First-principles data

crystal  symmetry  system  method  remark  volume per atom [Å3/atom]
BeZn₃Se₄  No. 6  +1.6% equibiaxial strain in (010)  SevenNet-l3i5 (machine-learned potential)  -  22.6
Cu₄Sn₂Se₃STe₂  No. 1  -  DFT (r2SCAN)  -  24.4
In4SiGe3O14  R-3m  -  DFT (r2SCAN)  -  10.3
FeIrSi₈  No. 65  -  DFT (PBEsol)  -  14.8
NiAgIn₄  No. 123  -  rMS-RPBEl  -  21.7
Ti₄Ta₄Se₃S  No. 107  -  r2SCAN+D3(BJ)-ATM  -  18.1
ordered Sc₀.₇₅Al₀.₂₅N  No. 166  +1% equibiaxial strain in (0001)  DFT (PBEsol)  -  10.6
HfS  No. 109  -  vdW-DF3-opt1  -  16.9
Cs₄AuCuAs₂  No. 12  external pressure of 8 GPa  DFT (PBEsol)  -  26.7
Pb₂SnZnS₄  No. 6  -  MACE-MPA-0 (machine-learned potential)  doubtful: it relaxed to a cell whose proportions differ from the given one's by over 8%  29.4
Sc3InN4  Pmmm  -  DFT (PBEsol)  -  11.5
Mg₂LiAg  No. 225  -  BEEF-vdW  -  18.9